Calculations on slip by 1/3[1-100] on the (0001) plane in zinc monoxide in P6_3mc, no. 186 (cut through the narrowly spaced double layer, i.e. the glide set) with PBEsol on r2SCAN geometries (remark: not checked against measurements) yield a γus (normal relaxation only) of 953 mJ/m² and a generalised stacking fault energy at complete slip, with relaxation restricted to the normal direction of 54.6 mJ/m².